DFT results

HSE06 run on Pt3S4Se4 (#146) finished: ΔEf = -0.15 eV/atom
r2SCAN run on AlBr4I2MgTl (#5) finished: ΔEf = -1.31 eV/atom
LDA run on Rh2Pd3 (I4/mmm) (remark: doubtful: it includes the strain energy of another functional's geometry) finished: ΔEf = 0.11 eV/atom
HSE06 run on CsRbK2OI2 (I4mm) finished: ΔEf = -1.44 eV/atom
optB88-vdW run on HfZrTa2N4 (Pmm2) finished: ΔEf = -1.79 eV/atom
optB88-vdW run on VMnAs (P4/nmm) (remark: doubtful: it includes the strain energy of another functional's geometry) finished: ΔEf = -0.24 eV/atom
r2SCAN+rVV10 run on Cl6Cu2GePb (#148) finished: ΔEf = -0.91 eV/atom
AM05 run on Al4AsInSb4 (#160) (remark: doubtful: it includes the strain energy of another functional's geometry) finished: ΔEf = -0.11 eV/atom
r2SCAN run on V3Ge2Sn (P3m1) (remark: doubtful) finished: ΔEf = 0.33 eV/atom
r2SCAN run on TaZr2MoP4 (Pmm2) finished: ΔEf = -1.06 eV/atom
HSE06 run on MoPt2Co intermetallic (#123) finished: ΔEf = -0.43 eV/atom
PBEsol run on TiTaN2 (P-3m1) finished: ΔEf = -1.40 eV/atom
TM run on Pb3Si2 (R-3m) (remark: doubtful: it includes the strain energy of another functional's geometry) finished: ΔEf = 0.51 eV/atom
r2SCAN+rVV10 run on silver aluminum indium oxide (Ag2AlInO4) (#12) (remark: doubtful: it includes the strain energy of another functional's geometry) finished: ΔEf = -1.73 eV/atom
SevenNet-l3i5 (machine-learned potential) run on magnesium tin oxide (MgSn2O3) (#25) finished: ΔEf = -1.53 eV/atom
r2SCAN+D3(BJ) run on indium aluminum sulfide (InAlS3) (#160) finished: ΔEf = -1.04 eV/atom